Compound, Symmetry, Method, Calculated bandgap energy [eV]
FeIr₅In₄, P4/mmm, DFT-r2SCAN, 0.00